Task: estimate the GGA-PBEsol result for SnSi4C5 (space group P3m1).
Answer: theoretical band-gap energy 0.9 eV

Q: What does GGA-PBEsol give for cubic perovskite cesium calcium fluoride ((001) biaxial strain, ε = +2%)?
A: The theoretical band-gap energy is 6.9 eV.

Task: estimate the r2SCAN meta-GGA result for GeO₈Si₃ (space group P321, trigonal).
Answer: theoretical band-gap energy 5.5 eV

Q: What does DFT-LDA give for GeHfSiV (space group Pm, monoclinic) (fixed HfTiSiGe cell)?
A: The theoretical band-gap energy is 0.0 eV.

Task: estimate the r2SCAN meta-GGA result for Hf2WMoN4 (space group C2/m) (+1.2% uniaxial strain along [010]).
Answer: theoretical band-gap energy 0.0 eV

Task: estimate the HSE06@PBE result for Ba₂O₇Ta₂ (space group Fd3̄m, cubic).
Answer: theoretical band-gap energy 2.7 eV

Experimentally, PbO (α-PbO litharge, tetragonal, P4/nmm) has a band gap of 1.92 eV.
Task: estimate the DFT-LDA result for PbO (space group Cmce).
Answer: theoretical band-gap energy 1.6 eV

Task: estimate the GW (G₀W₀@PBE) result for GaInAl2O6 (space group P-3m1).
Answer: theoretical band-gap energy 4.6 eV

Q: What does RPBE+D3 give for CdO₂Sn (space group P4mm, tetragonal) (fixed MgSnO₂ cell)?
A: The theoretical band-gap energy is 0.5 eV.

Task: estimate the GLLB-SC result for AlB₂N₃ (space group Cm, monoclinic) (strained +3.6% in shear between [010] and [100]).
Answer: theoretical band-gap energy 5.0 eV

Task: estimate the MS2 result for CuMgO₂ (space group P4mm, tetragonal).
Answer: theoretical band-gap energy 0.0 eV

Task: estimate the HSE06 hybrid DFT result for Cd₂HgS₂Se (space group P3m1, trigonal) (+1.6% equibiaxial strain in (0001), other strain components zero).
Answer: theoretical band-gap energy 0.8 eV